{"formula": "CdZn3Sn4N8", "sg": "P1", "xc": "r²SCAN+rVV10", "ΔEf [eV/atom]": -0.09}
{"formula": "Sc3RuBr4", "sg": "I4_1/a", "xc": "r²SCAN+rVV10", "ΔEf [eV/atom]": -1.33}
{"formula": "Dy2ZnGa2O7", "sg": "Pnnm", "xc": "r²SCAN", "ΔEf [eV/atom]": -2.77}
{"formula": "GaZr4P2Te4", "sg": "Pmma", "xc": "r²SCAN", "ΔEf [eV/atom]": -1.14}
{"formula": "Na2Li9Ti19WB48", "sg": "R3m", "xc": "r²SCAN", "ΔEf [eV/atom]": -0.87}
{"formula": "ScPtAl", "sg": "P63/mmc", "xc": "r²SCAN", "ΔEf [eV/atom]": -1.16}
{"formula": "Lu20Pa3HfZrAl15C32", "sg": "Cm", "xc": "r²SCAN", "ΔEf [eV/atom]": -0.56}
{"formula": "HfMo6S14Cl12", "sg": "R-3m", "xc": "r²SCAN+D4", "ΔEf [eV/atom]": -1.06}
{"formula": "Ti8N9", "sg": "C2/m", "xc": "r²SCAN", "ΔEf [eV/atom]": -1.87}
{"formula": "MoCrAl3Si", "sg": "C2", "xc": "r²SCAN", "ΔEf [eV/atom]": -0.21}
{"formula": "TiNbGaGe3", "sg": "C2", "xc": "r²SCAN", "ΔEf [eV/atom]": -0.37}
{"formula": "CaTiO3", "sg": "R-3", "measured": "CaTiO3 (perovskite, Pnma): formation enthalpy = -1660.8 kJ/mol (298 K)", "xc": "r²SCAN+U", "ΔEf [eV/atom]": -3.41}
{"formula": "Ti2MoFe", "sg": "Fm-3m", "xc": "r²SCAN", "ΔEf [eV/atom]": -0.07}
{"formula": "Rb2SrTa2O7", "sg": "I4/mmm", "xc": "r²SCAN", "ΔEf [eV/atom]": -2.98}
{"formula": "CsLa2Y2Te5", "sg": "R-3m", "xc": "r²SCAN+rVV10", "ΔEf [eV/atom]": -1.70}
{"formula": "(H3O)PbFe5(HSO4)6(SO4)6", "sg": "P1", "xc": "r²SCAN+U+rVV10", "ΔEf [eV/atom]": -1.46}
{"formula": "SrMgSn2O6", "sg": "R-3", "xc": "r²SCAN+rVV10", "ΔEf [eV/atom]": -2.41}
{"formula": "RbAl6Si2F27", "sg": "P-6m2", "xc": "r²SCAN", "ΔEf [eV/atom]": -3.68}
{"formula": "LiCa4B3N6", "sg": "Im-3m", "xc": "r²SCAN", "ΔEf [eV/atom]": -1.34}
{"formula": "NiHf(BO3)2", "sg": "Pnn2", "xc": "r²SCAN+U", "ΔEf [eV/atom]": -2.59}
{"formula": "KHf8C2N8", "sg": "P2/m", "case": "no spin", "xc": "r²SCAN", "ΔEf [eV/atom]": -1.59}
{"formula": "Al4V7O16", "sg": "R-3m", "xc": "r²SCAN", "ΔEf [eV/atom]": -2.84}
{"formula": "IrZn16Ge8Si8As31", "sg": "P1", "xc": "r²SCANh", "ΔEf [eV/atom]": -0.25}
{"formula": "LiGdAg8Cd2Ge4Te8Se8", "sg": "C2", "xc": "r²SCAN+rVV10", "ΔEf [eV/atom]": -0.34}
{"formula": "MgRu3Os3Al2Si7", "sg": "P-1", "xc": "r²SCAN+rVV10", "ΔEf [eV/atom]": -0.57}
{"formula": "LiHgZn2BS5", "sg": "P1", "xc": "r²SCAN+rVV10", "ΔEf [eV/atom]": -0.77}
{"formula": "ThMgAu2Al", "sg": "P4/nmm", "xc": "r²SCAN", "ΔEf [eV/atom]": -0.64}
{"formula": "TiZn2Al", "sg": "P4/mmm", "xc": "r²SCAN", "ΔEf [eV/atom]": -0.36}
{"formula": "TaNb5C6", "sg": "P63/mcm", "xc": "r²SCAN", "ΔEf [eV/atom]": -0.64}
{"formula": "MgNi4In", "sg": "F-43m", "xc": "r²SCAN", "ΔEf [eV/atom]": -0.13}
{"formula": "La2Ni2O5", "sg": "C2/c", "xc": "r²SCAN+U", "ΔEf [eV/atom]": -2.55}
{"formula": "Rb3Zr2I7", "sg": "Pmma", "xc": "r²SCAN+rVV10", "ΔEf [eV/atom]": -1.32}